Relaxed structures from a DFT study of these cases:
- tricarbonyl(trimethylenemethane)ruthenium adsorbed on a full inhibitor layer of p-toluidine (bound by toluidine → C7H8N* + ½ H2; 4.0 per nm²) on bare Cu(111)
- the reaction Ru(tmm)(CO)3 → Ru(tmm)(CO)2* + CO* (Ru(tmm)(CO)3 = tricarbonyl(trimethylenemethane)ruthenium) at a full inhibitor layer of p-toluidine (bound by toluidine → C7H8N* + ½ H2; 4.0 per nm²) on bare Cu(111)
- the reaction Ru(tmm)(CO)3 → Ru(CO)3* + tmm* (Ru(tmm)(CO)3 = tricarbonyl(trimethylenemethane)ruthenium) at a full inhibitor layer of p-toluidine (bound by toluidine → C7H8N* + ½ H2; 4.0 per nm²) on bare Cu(111)
- tricarbonyl(trimethylenemethane)ruthenium adsorbed on a full inhibitor layer of p-toluidine (bound by toluidine → C7H8N* + ½ H2; 4.0 per nm²), less one molecule per cell, on bare Cu(111)
- the reaction Ru(tmm)(CO)3 → Ru(tmm)(CO)2* + CO* (Ru(tmm)(CO)3 = tricarbonyl(trimethylenemethane)ruthenium) at a full inhibitor layer of p-toluidine (bound by toluidine → C7H8N* + ½ H2; 4.0 per nm²), less one molecule per cell, on bare Cu(111)
- the reaction Ru(tmm)(CO)3 → Ru(CO)3* + tmm* (Ru(tmm)(CO)3 = tricarbonyl(trimethylenemethane)ruthenium) at a full inhibitor layer of p-toluidine (bound by toluidine → C7H8N* + ½ H2; 4.0 per nm²), less one molecule per cell, on bare Cu(111)

They can include metastable forms and reference structures, such as a clean host or a free molecule. Learned potentials proposed many of the starting structures, and made any amorphous part.

A slab (C42Cu108H46N5O3Ru), relaxed in r2SCAN+rVV10 with the first 54 atoms held:
205
Lattice="13.0813 0 0 -6.5407 11.3288 0 0 0 27.5" pbc="T T F"
Cu 2.907 0 6
Cu 7.267 0 6
Cu 11.628 0 6
Cu 0.727 1.259 6
Cu 5.087 1.259 6
Cu 9.448 1.259 6
Cu -1.454 2.518 6
Cu 2.907 2.518 6
Cu 7.267 2.518 6
Cu 0.727 3.776 6
Cu 5.087 3.776 6
Cu 9.448 3.776 6
Cu -1.454 5.035 6
Cu 2.907 5.035 6
Cu 7.267 5.035 6
Cu -3.634 6.294 6
Cu 0.727 6.294 6
Cu 5.087 6.294 6
Cu -1.454 7.553 6
Cu 2.907 7.553 6
Cu 7.267 7.553 6
Cu -3.634 8.811 6
Cu 0.727 8.811 6
Cu 5.087 8.811 6
Cu -5.814 10.07 6
Cu -1.453 10.07 6
Cu 2.907 10.07 6
Cu 1.454 0 8.055
Cu 5.814 0 8.055
Cu 10.174 0 8.055
Cu -0.727 1.259 8.055
Cu 3.634 1.259 8.055
Cu 7.994 1.259 8.055
Cu 1.454 2.518 8.055
Cu 5.814 2.518 8.055
Cu 10.174 2.518 8.055
Cu -0.727 3.776 8.055
Cu 3.634 3.776 8.055
Cu 7.994 3.776 8.055
Cu -2.907 5.035 8.055
Cu 1.454 5.035 8.055
Cu 5.814 5.035 8.055
Cu -0.727 6.294 8.055
Cu 3.634 6.294 8.055
Cu 7.994 6.294 8.055
Cu -2.907 7.553 8.055
Cu 1.454 7.553 8.055
Cu 5.814 7.553 8.055
Cu -5.087 8.811 8.055
Cu -0.727 8.811 8.055
Cu 3.634 8.811 8.055
Cu -2.907 10.07 8.055
Cu 1.454 10.07 8.055
Cu 5.814 10.07 8.055
Cu -0.001 0.02 10.08
Cu 8.721 0.01 10.099
Cu 6.507 1.229 10.099
Cu 2.18 1.274 10.144
Cu 10.889 1.254 10.072
Cu 0.009 2.486 10.086
Cu 4.353 2.468 10.145
Cu 8.726 2.505 10.095
Cu 2.187 3.772 10.076
Cu 6.533 3.76 10.063
Cu 10.899 3.763 10.095
Cu 4.349 5.03 10.121
Cu 8.725 5.003 10.096
Cu -0.015 5.067 10.122
Cu -2.192 6.266 10.082
Cu 6.53 6.3 10.133
Cu 0.009 7.548 10.098
Cu 4.347 7.522 10.087
Cu 8.717 7.54 10.093
Cu -2.19 8.832 10.131
Cu 2.147 8.798 10.098
Cu 6.544 8.765 10.082
Cu -0.018 10.031 10.147
Cu -4.352 10.057 10.108
Cu 4.358 10.063 10.067
Cu 2.166 6.261 10.158
Cu -2.209 11.314 10.172
Cu 0.665 3.79 12.008
Cu -1.514 7.503 12.021
Cu 7.169 10.059 12.005
Cu 11.594 0.001 12.084
Cu -1.419 2.496 12.086
Cu 7.266 2.48 12.062
Cu 5.155 3.744 12.085
Cu 7.276 4.993 12.072
Cu 9.451 6.223 12.1
Cu 2.922 7.565 12.097
Cu 5.058 8.818 12.07
Cu 2.907 10.049 12.077
Cu 0.784 11.305 12.086
Cu 9.475 1.246 12.189
Cu 2.929 2.617 12.174
Cu 9.429 3.746 12.198
Cu -1.499 4.979 12.202
Cu 2.915 5.074 12.223
Cu 5.097 6.288 12.198
Cu 7.271 7.513 12.23
Cu -3.606 8.766 12.19
Cu -3.768 11.325 12.181
Cu 5.114 1.223 12.285
Cu 0.683 1.263 12.265
Cu 0.696 6.299 12.28
Cu 0.719 8.801 12.266
Cu -1.464 10.047 12.273
N 8.407 8.09 13.73
N 2.642 3.834 13.795
N 0.369 7.615 13.836
N 1.809 0.736 13.863
N -1.556 11.283 13.863
H 1.673 4.084 13.992
C 5.012 6.39 14.021
H -0.627 7.533 14.051
H -4.987 9.005 14.065
H 6.446 10.168 14.096
H -2.541 11.285 14.127
H 2.336 1.558 14.154
H 7.667 0.269 14.277
Ru 10.513 2.623 14.388
H 5.023 2.709 14.379
C 8.679 3.045 14.449
H -0.83 5.057 14.433
H 2.84 8.554 14.375
C 10.407 0.757 14.561
H 0.305 2.847 14.718
H 7.401 5.814 14.743
O 7.589 3.228 14.801
C -4.277 7.422 14.917
O 3.913 10.98 14.909
C 1.39 0.089 15.032
C -1.671 4.668 15.006
C 6.98 10.396 15.025
C 3.273 3.77 15.052
C 1.02 7.651 15.085
C -0.834 11.178 15.069
C 7.084 0.034 15.171
C 4.511 3.15 15.233
O 5.006 6.445 15.161
C 2.317 8.142 15.239
H -2.431 5.388 15.282
C -0.519 2.561 15.357
C 8.142 6.286 15.375
H -2.754 8.858 15.374
C -3.305 7.998 15.741
H -0.374 1.661 15.937
C -1.413 3.551 15.858
H 1.683 4.82 16.061
H -0.673 6.864 16.149
H 5.931 8.89 16.114
C 2.632 4.306 16.179
C 0.345 7.224 16.236
C 6.638 9.71 16.182
H -2.602 10.764 16.216
C 1.89 0.483 16.287
H 2.574 1.325 16.346
C -1.531 10.902 16.256
C 1.181 11.288 16.402
H 8.791 0.105 16.457
C 5.075 3.049 16.497
C 2.919 8.172 16.485
H 6.023 2.534 16.607
C 10.56 3.01 16.571
C 8.386 5.791 16.65
H 3.918 8.584 16.575
H 9.762 3.665 16.894
H 7.819 4.929 16.991
C -3.068 7.503 17.013
H 10.71 2.105 17.149
C 3.206 4.202 17.435
C 7.186 10.053 17.415
C -5.022 11.143 17.443
C 9.312 6.396 17.499
C 0.961 7.249 17.478
C -0.89 10.825 17.477
C 4.436 3.568 17.622
C 2.268 7.709 17.628
H -2.322 7.989 17.636
C 0.487 11.02 17.579
H 2.682 4.626 18.286
H 0.41 6.9 18.348
H 1.935 0.142 18.391
H -1.476 10.614 18.368
H 5.886 8.798 18.584
C 6.872 9.261 18.649
H 7.598 8.452 18.781
H 2.269 11.061 18.777
H -2.579 5.253 18.878
C 9.587 5.853 18.87
C 1.192 10.932 18.899
C 5.072 3.468 18.977
H 3.778 6.962 18.963
C 2.966 7.697 18.956
H 5.637 2.538 19.076
H 5.773 4.292 19.148
H 8.774 5.212 19.214
H 3.411 8.668 19.185
H 1.024 9.96 19.371
H 6.904 9.883 19.545
H 7.379 0.367 19.597
H -3.359 6.656 19.598
H 4.328 3.505 19.774
H 2.28 7.442 19.765

A slab (C35Cu108H40N5), relaxed in r2SCAN+rVV10 with the first 54 atoms held:
188
Lattice="13.0813 0 0 -6.5407 11.3288 0 0 0 27.5" pbc="T T F"
Cu 2.907 0 6
Cu 7.267 0 6
Cu 11.628 0 6
Cu 0.727 1.259 6
Cu 5.087 1.259 6
Cu 9.448 1.259 6
Cu -1.454 2.518 6
Cu 2.907 2.518 6
Cu 7.267 2.518 6
Cu 0.727 3.776 6
Cu 5.087 3.776 6
Cu 9.448 3.776 6
Cu -1.454 5.035 6
Cu 2.907 5.035 6
Cu 7.267 5.035 6
Cu -3.634 6.294 6
Cu 0.727 6.294 6
Cu 5.087 6.294 6
Cu -1.454 7.553 6
Cu 2.907 7.553 6
Cu 7.267 7.553 6
Cu -3.634 8.811 6
Cu 0.727 8.811 6
Cu 5.087 8.811 6
Cu -5.814 10.07 6
Cu -1.453 10.07 6
Cu 2.907 10.07 6
Cu 1.454 0 8.055
Cu 5.814 0 8.055
Cu 10.174 0 8.055
Cu -0.727 1.259 8.055
Cu 3.634 1.259 8.055
Cu 7.994 1.259 8.055
Cu 1.454 2.518 8.055
Cu 5.814 2.518 8.055
Cu 10.174 2.518 8.055
Cu -0.727 3.776 8.055
Cu 3.634 3.776 8.055
Cu 7.994 3.776 8.055
Cu -2.907 5.035 8.055
Cu 1.454 5.035 8.055
Cu 5.814 5.035 8.055
Cu -0.727 6.294 8.055
Cu 3.634 6.294 8.055
Cu 7.994 6.294 8.055
Cu -2.907 7.553 8.055
Cu 1.454 7.553 8.055
Cu 5.814 7.553 8.055
Cu -5.087 8.811 8.055
Cu -0.727 8.811 8.055
Cu 3.634 8.811 8.055
Cu -2.907 10.07 8.055
Cu 1.454 10.07 8.055
Cu 5.814 10.07 8.055
Cu 0.008 0.011 10.089
Cu 6.508 1.219 10.105
Cu 10.898 1.248 10.073
Cu 2.179 1.273 10.136
Cu 0.006 2.48 10.111
Cu 8.718 2.498 10.072
Cu 2.173 3.774 10.092
Cu 6.527 3.761 10.062
Cu 10.908 3.76 10.077
Cu 4.333 5.011 10.104
Cu 8.728 5.015 10.071
Cu 0.002 5.061 10.093
Cu -2.192 6.281 10.077
Cu 6.549 6.3 10.102
Cu 4.34 7.537 10.071
Cu 8.71 7.533 10.12
Cu -0.001 7.554 10.101
Cu -2.206 8.832 10.149
Cu 2.151 8.795 10.115
Cu 6.54 8.78 10.084
Cu -4.36 10.051 10.112
Cu 4.357 10.057 10.067
Cu 2.164 11.317 10.083
Cu 4.357 2.475 10.153
Cu 2.171 6.262 10.169
Cu -0.014 10.033 10.167
Cu -2.213 11.319 10.153
Cu 0.635 3.792 12.048
Cu 7.166 10.056 12.041
Cu 11.589 0.003 12.085
Cu 9.467 1.249 12.11
Cu 7.294 2.499 12.057
Cu 11.603 2.5 12.136
Cu 9.46 3.72 12.113
Cu 5.169 3.767 12.105
Cu -1.476 5.001 12.115
Cu 7.284 5.006 12.052
Cu 9.472 6.197 12.114
Cu 5.089 6.284 12.078
Cu -1.527 7.528 12.052
Cu 2.965 7.543 12.12
Cu 5.055 8.811 12.085
Cu 2.925 10.064 12.102
Cu 0.806 11.301 12.126
Cu 2.905 2.605 12.154
Cu 0.666 6.278 12.215
Cu 7.195 7.54 12.236
Cu -3.689 8.752 12.239
Cu -1.497 10.048 12.237
Cu -3.763 11.305 12.164
Cu 0.678 1.303 12.275
Cu 5.087 1.256 12.256
Cu 2.915 5.058 12.273
Cu 0.744 8.789 12.277
N 5.121 0.038 13.819
N 1.773 0.666 13.828
N 2.721 3.828 13.824
N 0.568 7.545 13.817
N 8.26 7.97 13.83
H 7.369 1.475 14.114
H 5.271 4.577 14.121
H 7.568 5.388 14.063
H 2.464 1.313 14.207
H 1.763 3.776 14.167
H -0.379 7.47 14.186
H 3.092 8.392 14.214
H 5.799 11.165 14.222
H -2.315 11.164 14.255
H -4.987 8.806 14.386
C 8.542 5.631 14.498
C 8.906 6.988 14.591
C 7.324 0.586 14.743
C 1.457 7.126 14.818
C -0.391 11.154 14.753
C 3.58 3.481 14.869
C 4.931 3.85 14.864
C 2.775 7.587 14.883
C -5.239 11.201 14.886
H 8.989 3.594 15.009
C 6.51 10.779 14.951
C 9.286 4.633 15.133
C -3.128 7.298 15.474
C 8.371 0.319 15.626
H 9.268 0.932 15.578
H -2.884 8.342 15.619
H 0.057 5.763 15.696
H -1.376 9.525 15.744
C -0.487 10.144 15.723
H -1.209 3.418 15.798
C 5.803 3.411 15.849
H 6.84 3.728 15.817
C 1.053 6.183 15.775
C 3.655 7.105 15.847
H 4.685 7.448 15.839
C -2.707 4.946 15.938
C -4.393 10.805 15.938
H 2.075 2.467 16.033
C 3.13 2.722 15.962
H 5.023 9.636 15.966
C 6.064 9.94 15.964
H -3.367 11.159 15.962
C -2.43 6.306 16.14
C -1.87 3.863 16.551
C 0.542 9.903 16.613
C 1.729 10.646 16.582
C 1.915 5.764 16.773
C 3.238 6.213 16.832
H -1.635 6.592 16.821
C 4.01 2.291 16.943
C 5.369 2.607 16.9
H 10.592 3.054 16.946
C 6.914 9.514 16.983
C -4.853 9.987 16.958
H 0.44 9.102 17.34
H -1.249 4.244 17.363
H 3.696 10.991 17.39
H 1.571 5.037 17.503
H 5.194 5.739 17.588
H 3.105 9.332 17.574
C 2.81 10.385 17.587
H 7.34 2.377 17.733
H -4.168 9.696 17.75
H 3.629 1.692 17.766
C 4.157 5.76 17.925
H 6.852 7.581 17.919
C 6.303 2.136 17.974
H 6.237 1.053 18.103
H 5.365 8.511 18.086
C 6.452 8.589 18.067
H 3.896 4.758 18.266
H 2.466 10.611 18.601
H 4.104 6.428 18.791
H 6.062 2.598 18.937
H 6.789 8.926 19.05

A slab (C42Cu108H46N5O3Ru), relaxed in r2SCAN+rVV10 with the first 54 atoms held:
205
Lattice="13.0813 0 0 -6.5407 11.3288 0 0 0 27.5" pbc="T T F"
Cu 2.907 0 6
Cu 7.267 0 6
Cu 11.628 0 6
Cu 0.727 1.259 6
Cu 5.087 1.259 6
Cu 9.448 1.259 6
Cu -1.454 2.518 6
Cu 2.907 2.518 6
Cu 7.267 2.518 6
Cu 0.727 3.776 6
Cu 5.087 3.776 6
Cu 9.448 3.776 6
Cu -1.454 5.035 6
Cu 2.907 5.035 6
Cu 7.267 5.035 6
Cu -3.634 6.294 6
Cu 0.727 6.294 6
Cu 5.087 6.294 6
Cu -1.454 7.553 6
Cu 2.907 7.553 6
Cu 7.267 7.553 6
Cu -3.634 8.811 6
Cu 0.727 8.811 6
Cu 5.087 8.811 6
Cu -5.814 10.07 6
Cu -1.453 10.07 6
Cu 2.907 10.07 6
Cu 1.454 0 8.055
Cu 5.814 0 8.055
Cu 10.174 0 8.055
Cu -0.727 1.259 8.055
Cu 3.634 1.259 8.055
Cu 7.994 1.259 8.055
Cu 1.454 2.518 8.055
Cu 5.814 2.518 8.055
Cu 10.174 2.518 8.055
Cu -0.727 3.776 8.055
Cu 3.634 3.776 8.055
Cu 7.994 3.776 8.055
Cu -2.907 5.035 8.055
Cu 1.454 5.035 8.055
Cu 5.814 5.035 8.055
Cu -0.727 6.294 8.055
Cu 3.634 6.294 8.055
Cu 7.994 6.294 8.055
Cu -2.907 7.553 8.055
Cu 1.454 7.553 8.055
Cu 5.814 7.553 8.055
Cu -5.087 8.811 8.055
Cu -0.727 8.811 8.055
Cu 3.634 8.811 8.055
Cu -2.907 10.07 8.055
Cu 1.454 10.07 8.055
Cu 5.814 10.07 8.055
Cu 2.189 1.247 10.076
Cu 6.532 1.218 10.074
Cu 10.921 1.227 10.117
Cu -0.011 2.512 10.135
Cu 4.376 2.54 10.086
Cu 8.741 2.524 10.085
Cu 10.908 3.733 10.084
Cu 2.142 3.752 10.113
Cu 6.532 3.768 10.116
Cu 4.361 5 10.098
Cu -2.201 6.268 10.069
Cu 2.167 6.252 10.093
Cu 6.544 6.257 10.064
Cu -0.001 7.52 10.098
Cu -4.349 7.556 10.086
Cu 4.364 7.58 10.083
Cu -2.191 8.836 10.145
Cu 2.141 8.77 10.083
Cu 6.517 8.827 10.081
Cu -4.345 10.056 10.149
Cu 4.351 10.072 10.096
Cu -2.193 11.297 10.14
Cu 2.134 11.324 10.095
Cu 6.523 11.317 10.082
Cu -0.005 5.003 10.166
Cu 8.696 5.042 10.154
Cu -0.001 10.017 10.197
Cu 5.082 1.308 12.028
Cu 7.31 2.47 12.036
Cu 5.057 6.327 12.028
Cu -1.47 7.534 12.022
Cu 7.175 7.551 11.992
Cu 2.803 10.032 12.004
Cu 0.738 1.17 12.074
Cu 9.433 1.204 12.081
Cu 2.983 2.538 12.098
Cu 9.437 3.787 12.141
Cu -1.545 5.031 12.101
Cu 2.938 4.996 12.102
Cu 2.939 7.505 12.057
Cu -5.797 10.047 12.1
Cu 11.59 2.413 12.183
Cu 7.23 5.036 12.25
Cu 0.727 6.193 12.177
Cu 9.401 6.311 12.181
Cu 5.056 8.818 12.244
Cu 5.097 11.285 12.243
Cu 2.887 0.026 12.269
Cu 0.779 3.654 12.321
Cu 5.127 3.754 12.31
Cu 0.758 8.657 12.319
Cu -3.644 8.8 12.276
Cu -1.415 10.028 12.299
Cu 0.722 11.308 12.277
N -3.952 7.509 13.785
N 4.793 10.032 13.827
C -2.382 4.336 13.927
N 6.144 4.527 13.886
N 0.746 7.246 13.868
N -0.488 11.108 13.862
H 5.347 0.508 13.985
H 7.579 2.21 14.041
H 8.148 7.326 13.998
H 3.355 7.908 14.048
H 3.817 10.251 14.027
C 11.281 1.951 14.246
C -1.395 3.297 14.172
C 0.005 3.702 14.215
H 5.565 5.299 14.215
Ru 1.923 1.749 14.295
H 9.685 4.063 14.251
H 0.148 4.775 14.335
H -0.194 7.221 14.259
H 7.321 9.244 14.338
C 2.774 0.074 14.373
H -2.126 5.308 14.352
H 10.242 1.753 14.49
H 11.997 1.204 14.567
H -1.675 8.708 14.567
H 1.615 9.6 14.579
C 1.635 6.929 14.908
C 2.983 7.294 14.872
C 7.49 2.776 14.975
H 0.542 3.229 15.05
C 6.729 3.944 15.02
C -3.27 7.34 15.002
O -3.318 10.504 14.973
C 5.424 9.936 15.073
C 3.156 2.892 15.163
C 6.727 9.457 15.224
C -0.04 10.831 15.163
C -2.081 8.006 15.29
C 1.075 10.03 15.418
O 3.878 3.483 15.835
H 8.362 5.955 15.77
C 1.11 1.296 15.946
C 3.842 7.042 15.936
H 4.865 7.404 15.882
H 8.676 1.345 16.033
C 9.27 6.505 15.988
H 4.983 0.703 16.11
C 8.116 2.272 16.106
H 0.155 5.962 16.143
C 1.192 6.264 16.066
H 3.73 10.705 16.146
C 4.724 10.284 16.239
C 5.832 0.049 16.272
C 6.576 4.548 16.279
H 5.963 5.438 16.355
C -1.491 7.878 16.54
C 7.268 9.247 16.484
H -4.796 8.884 16.567
H -0.585 8.431 16.749
C 1.472 9.749 16.719
H 2.313 9.083 16.88
O 0.772 1.103 17.026
C 2.048 6.026 17.127
C 3.388 6.42 17.096
C -3.206 6.368 17.224
C 7.996 2.895 17.344
C 7.191 4.035 17.407
C -2.034 7.063 17.531
C 5.26 10.049 17.493
C 6.538 9.507 17.643
C -0.292 11.112 17.564
C 0.802 10.282 17.819
H 1.66 5.526 18.01
H 9.427 5.703 17.957
H 5.214 6.759 18.179
H 9.375 1.554 18.296
C 4.286 6.193 18.275
H 5.703 0.224 18.393
H 7.05 4.54 18.358
H 4.541 5.133 18.374
H 4.675 10.3 18.373
C 8.663 2.336 18.564
H -0.343 7.284 18.835
C -1.382 6.954 18.878
H 7.984 8.595 18.941
C 7.142 9.286 18.998
H 9.2 3.11 19.117
H 7.931 1.897 19.249
H -1.404 5.927 19.249
H 3.798 6.498 19.204
H 1.814 9.037 19.248
C 1.249 9.971 19.218
H -5.567 10.227 19.417
H -1.894 7.576 19.619
H 1.897 10.758 19.616
H 6.411 8.885 19.703
H 0.399 9.879 19.897

A slab (C42Cu108H46N5O3Ru), relaxed in r2SCAN+rVV10 with the first 54 atoms held:
205
Lattice="13.0813 0 0 -6.5407 11.3288 0 0 0 27.5" pbc="T T F"
Cu 2.907 0 6
Cu 7.267 0 6
Cu 11.628 0 6
Cu 0.727 1.259 6
Cu 5.087 1.259 6
Cu 9.448 1.259 6
Cu -1.454 2.518 6
Cu 2.907 2.518 6
Cu 7.267 2.518 6
Cu 0.727 3.776 6
Cu 5.087 3.776 6
Cu 9.448 3.776 6
Cu -1.454 5.035 6
Cu 2.907 5.035 6
Cu 7.267 5.035 6
Cu -3.634 6.294 6
Cu 0.727 6.294 6
Cu 5.087 6.294 6
Cu -1.454 7.553 6
Cu 2.907 7.553 6
Cu 7.267 7.553 6
Cu -3.634 8.811 6
Cu 0.727 8.811 6
Cu 5.087 8.811 6
Cu -5.814 10.07 6
Cu -1.453 10.07 6
Cu 2.907 10.07 6
Cu 1.454 0 8.055
Cu 5.814 0 8.055
Cu 10.174 0 8.055
Cu -0.727 1.259 8.055
Cu 3.634 1.259 8.055
Cu 7.994 1.259 8.055
Cu 1.454 2.518 8.055
Cu 5.814 2.518 8.055
Cu 10.174 2.518 8.055
Cu -0.727 3.776 8.055
Cu 3.634 3.776 8.055
Cu 7.994 3.776 8.055
Cu -2.907 5.035 8.055
Cu 1.454 5.035 8.055
Cu 5.814 5.035 8.055
Cu -0.727 6.294 8.055
Cu 3.634 6.294 8.055
Cu 7.994 6.294 8.055
Cu -2.907 7.553 8.055
Cu 1.454 7.553 8.055
Cu 5.814 7.553 8.055
Cu -5.087 8.811 8.055
Cu -0.727 8.811 8.055
Cu 3.634 8.811 8.055
Cu -2.907 10.07 8.055
Cu 1.454 10.07 8.055
Cu 5.814 10.07 8.055
Cu 8.674 0.015 10.114
Cu 2.183 1.234 10.061
Cu 6.526 1.214 10.09
Cu 10.903 1.229 10.109
Cu -0.025 2.515 10.12
Cu 4.396 2.534 10.059
Cu 8.731 2.522 10.095
Cu 2.145 3.767 10.074
Cu 6.534 3.77 10.13
Cu 10.89 3.752 10.097
Cu 0.003 5.021 10.121
Cu 4.359 5.004 10.095
Cu -2.205 6.24 10.121
Cu 2.173 6.262 10.09
Cu 6.548 6.254 10.07
Cu -4.346 7.545 10.093
Cu -0.004 7.526 10.101
Cu 4.368 7.583 10.081
Cu -2.188 8.823 10.148
Cu 2.142 8.779 10.079
Cu 6.521 8.826 10.083
Cu -4.34 10.052 10.141
Cu 4.35 10.07 10.093
Cu -2.19 11.289 10.137
Cu 6.517 11.321 10.079
Cu 8.69 5.046 10.152
Cu 0.003 10.017 10.193
Cu 2.97 2.571 11.989
Cu 5.056 6.338 12.026
Cu -1.47 7.502 12.041
Cu 7.176 7.547 11.997
Cu 2.797 10.043 11.999
Cu 0.717 1.211 12.08
Cu 9.443 1.225 12.142
Cu 5.034 1.307 12.054
Cu 7.271 2.454 12.055
Cu 9.367 3.825 12.128
Cu 2.927 4.999 12.11
Cu 2.956 7.522 12.056
Cu -5.795 10.063 12.09
Cu 11.595 2.429 12.152
Cu 0.77 3.692 12.25
Cu -1.377 4.98 12.154
Cu 0.773 6.2 12.17
Cu 9.409 6.29 12.249
Cu -3.652 8.796 12.245
Cu 5.109 11.297 12.207
Cu 2.89 0.005 12.272
Cu 5.083 3.753 12.307
Cu 7.188 5.032 12.291
Cu 0.767 8.655 12.315
Cu 5.072 8.834 12.263
Cu -1.415 9.989 12.277
Cu 0.696 11.308 12.296
N -4.033 7.622 13.797
N 4.752 10.111 13.803
N 5.967 4.559 13.898
N 0.831 7.241 13.854
N -0.55 11.014 13.862
H 5.243 0.37 13.997
H 8.058 7.489 14.006
H 3.76 10.302 13.96
Ru 2.151 1.756 14.136
C 10.813 2.097 14.06
C 10.851 3.535 14.126
C -1.009 4.297 14.095
C 9.618 4.272 14.092
H 3.387 8.041 14.068
H 6.947 2.054 14.184
H 5.443 5.382 14.19
H -0.104 7.152 14.243
H 9.833 1.672 14.303
H -0.091 3.797 14.4
H 9.714 5.3 14.413
H -1.586 8.514 14.398
C 2.764 0.009 14.476
H 11.626 1.541 14.512
H 8.766 3.773 14.533
H -1.107 5.296 14.518
H 7.243 9.359 14.507
H 1.655 9.652 14.553
C 1.734 6.93 14.884
C 3.052 7.388 14.874
C -3.364 7.492 15.019
C 7.018 2.678 15.076
C 6.479 3.967 15.06
C 5.336 10.163 15.079
O -3.455 10.414 15.108
C -2.057 7.944 15.198
C -0.106 10.71 15.161
C 3.186 2.851 15.256
C 6.628 9.703 15.335
C 1.071 9.996 15.401
C 0.853 1.81 15.482
H 4.901 7.624 15.925
C 1.327 6.189 16.009
H 8.07 6.518 15.985
C 3.909 7.18 15.951
H 3.598 11.046 15.983
H 4.83 0.435 16.138
O 3.754 3.442 16.066
H 0.321 5.789 16.051
C 9.078 6.893 16.11
H 8.117 1.2 16.161
C 7.677 2.19 16.195
C 4.591 10.651 16.161
C 6.511 4.685 16.261
H 6.037 5.659 16.297
C -0.822 11.163 16.281
O 0.144 1.878 16.39
C -1.423 7.803 16.42
H -0.422 8.194 16.542
C 7.127 9.675 16.629
C 1.487 9.712 16.693
H 2.393 9.136 16.841
H -4.948 9.31 16.794
C 2.179 5.997 17.081
C 3.481 6.507 17.09
C -3.356 6.742 17.326
C 7.771 2.935 17.369
C 7.139 4.178 17.386
C -2.051 7.196 17.508
C 5.091 10.608 17.452
C -0.394 10.885 17.568
C 6.366 10.107 17.715
C 0.766 10.147 17.805
H 1.825 5.431 17.938
H 9.204 6.254 18.144
H 5.28 6.92 18.192
H 9.588 2.337 18.349
H 7.15 4.771 18.296
C 4.361 6.339 18.292
H 4.481 10.983 18.267
H 4.632 5.289 18.434
H -0.973 11.261 18.406
C 8.514 2.4 18.555
H -0.297 6.834 18.693
H 8.175 1.392 18.805
C -1.35 7.089 18.828
C 6.931 10.089 19.104
H 3.853 6.671 19.2
C 1.238 9.821 19.192
H 1.332 8.74 19.331
H 7.548 9.203 19.27
H -5.513 10.962 19.279
H 8.379 3.036 19.431
H -1.38 8.042 19.366
H 2.226 10.249 19.388
H -1.81 6.332 19.466
H 6.141 10.105 19.856
H 0.55 10.201 19.948
